Q: What does LDA give for SnMo$_{2}$CGe$_{2}$ (I$\bar{4}$m2, tetragonal)?
A: The density of states N(E) averaged over approximately E$_{F}$ ± 0.2 eV is 0.546 states/eV per atom.

Q: What does PBEsol give for CsK3Se2 (P-4m2)?
A: The lowest zone-center optical phonon frequency (negative if imaginary) is 52.48 cm⁻¹, the average electronic part of the relative permittivity is 3.471, the mean phonon thermal conductivity κ$_{ph}$ at a temperature of 300 K is 0.787 W m-1 K-1, the κ$_{lat}$ ⊥ c at 300 K is 0.863 W m-1 K-1, the c-axis lattice thermal conductivity at 300 K is 0.635 W m-1 K-1 and the isotropic average of the lattice thermal conductivity tensor at 300 K in the absence of isotopic disorder is 0.788 W m-1 K-1.

Q: What does N12 give for VSi$_{2}$I$_{6}$ (C2/m, monoclinic)?
A: The net magnetization is 0.3 μB/atom.

Task: estimate the r2SCAN+D3(BJ) result for W2VS5Te (Cm).
Answer: average distance from the V site to its 6 nearest neighbors 2.420 Å

Q: What does HSE06 give for Ca$_{4}$Po$_{3}$Te (Pm$\bar{3}$m, cubic) (+3.6% biaxial strain parallel to (001))?
A: The calculated bandgap energy is 2.3 eV.

Q: What does r2SCAN give for Y3AgAl3Ge2 (P-62m)?
A: The ρ$_{ph}$(300 K) in the ab plane is 48.73 uOhm cm, the c-axis ρ$_{e}$-ph at 300 K is 75.57 uOhm cm, the e-ph coupling constant is 0.520 and the average distance an electron travels between collisions at 300 K is 4.559 nm.

Task: estimate the PBEsol result for TaRhNi (P63/mmc) (remark: without LO-TO splitting).
Answer: highest phonon wavenumber at q = 0 (without LO–TO splitting) 274 cm⁻¹

Q: What does LDA give for Ag3InSnBi (R3) (remark: doubtful: it includes the strain energy of another functional's geometry)?
A: The enthalpy of formation is 0.1 eV/atom.

Task: estimate the HSE06 result for ordered CsBa$_{0.5}$Sr$_{0.5}$Cl$_{3}$ (P4/m, tetragonal).
Answer: maximum zone-centre vibrational frequency of the computational cell 222.1 cm⁻¹

Task: estimate the SevenNet-l3i5 (machine-learned potential) result for ZnGdPtGe$_{2}$ (I$\bar{4}$m2, tetragonal).
Answer: V/N 19 Å³/atom

Task: estimate the PBEsol+DMFT result for GeCrTe3 (R-3).
Answer: largest screened d-shell local moment in the paramagnetic phase 3.454 μB and largest instantaneous d-electron local moment 3.650 μB

Q: What does PBEsol give for InGaAsSb (P21/m)?
A: The enthalpy of formation is 0.0 eV/atom.

Q: What does r2SCAN give for MnPt$_{3}$ (Pm$\bar{3}$m, cubic) (in the MnFe$_{3}$ lattice)?
A: The density of states N(E) averaged over approximately E$_{F}$ ± 0.2 eV is 0.564 states/eV per atom, the average Fermi velocity is 5.346 10⁵ m/s, the spin polarization near E$_{F}$ is 28.08 % and the max. atomic spin moment m$_{s}$ is 3.842 μB.
Experimentally, unstrained MnPt3 (Cu3Au type, Pm-3m) has an ordered moment of 3.6 μB (for Mn, 77 K, neutron diffraction and magnetization).

Q: What does HSE06 give for Zn4SiGe3N8 (P1)?
A: The calculated bandgap energy is 3.7 eV.

Q: What does r2SCAN give for stannite-type Cu$_{2}$CdGeTe$_{4}$ ([001] axis strained uniaxially by +1.6%)?
A: The average strain perpendicular to the loading direction is -0.574 %.

Task: estimate the PBEsol result for SrPd$_{2}$Sb (R$\bar{3}$m, rhombohedral).
Answer: density of states N(E) averaged over approximately E$_{F}$ ± 0.2 eV 0.443 states/eV per atom, average Fermi velocity 6.059 10⁵ m/s, G$_{H}$ 28.15 GPa, VRH Young's modulus 73.72 GPa, elastic stiffness coefficient c$_{11}$ 154.9 GPa and elastic stiffness coefficient c$_{12}$ 70.70 GPa

Task: estimate the PBEsol result for copper metavanadate (P$\bar{1}$, triclinic) ([001] axis strained uniaxially by +1%).
Answer: V/N 13 Å³/atom

Task: estimate the optPBE-vdW result for Zr6WPt (I4/mmm) (at 1.5 GPa).
Answer: density of states N(E) averaged over approximately E$_{F}$ ± 0.2 eV 1.147 states/eV per atom

Task: estimate the GW (G0W0 from HSE06) result for Rb$_{2}$NaScCl$_{6}$ (Fm$\bar{3}$m, cubic).
Answer: calculated minimum direct energy gap 7.878 eV and median optical excitation energy 14.30 eV

Task: estimate the optPBE-vdW result for Cs$_{2}$SrPb$_{2}$Se$_{4}$ (C2/m, monoclinic) (-0.5% biaxial strain parallel to (001)).
Answer: calculated bandgap energy 1.2 eV

Task: estimate the HSE06 result for BaMg$_{2}$As$_{2}$ (I4/mmm, tetragonal) (remark: doubtful: it includes the strain energy of another functional's geometry).
Answer: enthalpy of formation -1.1 eV/atom

Task: estimate the HISS result for Cu$_{6}$S$_{2}$Se (I4/mmm, tetragonal).
Answer: calculated minimum direct energy gap 0.716 eV and orientationally averaged effective hole mass (harmonic average) 0.230 m0

Task: estimate the r2SCAN+SOC result for NbMo5PtIr (Pmm2).
Answer: V/N 16 Å³/atom

Q: What does sX-LDA give for YCu5Sb (P4/mmm)?
A: The density of states N(E) averaged over approximately E$_{F}$ ± 0.2 eV is 0.461 states/eV per atom.

Q: What does r2SCAN give for SrAcAlO$_{4}$ (I4mm, tetragonal)?
A: The lattice parameter a is 3.799 Å, the length of lattice vector c is 12.90 Å, the crystal density is 7.237 g/cc and the average nearest-neighbor distance is 2.138 Å.

Q: What does PBEsol give for FePd$_{2}$Cu (P4/mmm, tetragonal) ([001] axis strained uniaxially by +1.5%) (remark: without LO-TO splitting)?
A: The highest phonon wavenumber at q = 0 (without LO–TO splitting) is 251 cm⁻¹.

Q: What does BEEF-vdW give for ordered RbCl$_{0.25}$Br$_{0.75}$ (Pm$\bar{3}$m, cubic) ([110] axis strained uniaxially by +2.4%)?
A: The total energy per atom referenced to zero strain is 0.914 meV per atom and the uniaxial stress (tension positive) is 0.319 GPa.

Task: estimate the PET-MAD-S 1.6 (machine-learned potential) result for CsLi$_{2}$Sb (R$\bar{3}$m, rhombohedral).
Answer: lowest zone-center optical phonon frequency (negative if imaginary) 35.51 cm⁻¹

Task: estimate the PBEsol result for Lu2OSeF2 (R-3m) (+2% biaxial strain in the (11-20) plane, other dimensions held).
Answer: static k value 18

Task: estimate the HSE06 result for Heusler MnCo$_{2}$Ge ([111] axis strained uniaxially by -0.8%).
Answer: V/N 12 Å³/atom

Q: What does PBEsol give for RhAl3S6 (R-3) (+0.8% uniaxial strain along [0001]) (remark: doubtful)?
A: The average electronic part of the relative permittivity is 11.39 and the n$_{∞}$ (orientational average) is 3.376.

Q: What does r2SCAN give for Hf$_{3}$AuAl$_{3}$Si$_{2}$ (P$\bar{6}$2m, hexagonal)?
A: The ρ(300 K) is 126 uOhm cm.